crystal; system; theory; remark; log10 of the net rate per site in s⁻¹, ignoring competing reactions (150 °C); log10 of the net rate per site in s⁻¹, ignoring competing reactions (250 °C); log10 of the net rate per site in s⁻¹, ignoring competing reactions (350 °C)
a-SiO₂ (4.1 OH/nm²); "reaction [C4H10O3P]* + Mo(cht)(CO)3 → [C4H10O3P]Mo(cht)(CO)2* + CO (Mo(cht)(CO)3 = tricarbonyl(cycloheptatriene)molybdenum) at a full inhibitor layer of butylphosphonic acid (bound by BuPO3H2 + OH* → PC4H10O3* + H2O; 3.4 per nm²), in-plane cell area 1.45 nm², pressure of the gas 10 Pa"; transition-state theory on rev-vdW-DF2//r²SCAN+rVV10; "not checked against measurements; a spectator ligand has slipped on or left its metal; an unconfirmed saddle; one patch of a glass that a learned potential made; the separated products may be too high; the slab has a lower form; with estimated vibrations"; -17.8; -14.5; -12.3
NH₂/NH-terminated amorphous Si₃N₄ (4.3 NH₂/nm², 4.3 NH/nm²); "reaction N-[C4H8O]* + HfCp(NMe2)3 → N-Hf(C5H5)(NMe2)2* + [C4H8O]NMe2* (HfCp(NMe2)3 = (cyclopentadienyl)tris(dimethylamido)hafnium) at a full inhibitor layer of butanal (bound by butanal → C4H8O*; 0.9 per nm²), in-plane cell area 1.16 nm², pressure of the gas 10 Pa"; transition-state theory on rev-vdW-DF2//r²SCAN+rVV10; "not checked against measurements; a structure isn't fully relaxed; from a constrained structure, not a true saddle; its edge-sharing tetrahedra may be unusually reactive; one patch of a glass that a learned potential made; the final products' energy is unknown; the slab has a lower form; with estimated vibrations"; -58.1; -47.8; -40.8